Simulation summary

clean (010) facet of β-Ga2O3, ligand transfer O* + MoF6 → O-MoF5* + F*, which hands F to a top Ga atom (originally bonded to 3 O), periodic surface cell, 1.37 nm² in area | HSE06-D3(BJ)//r2SCAN+rVV10 (remark: not checked against measurements; a surface atom is also pulled from its site; the surface is metastable, as it has a lower form) | activation barrier (from the adsorbed state) 0.77 eV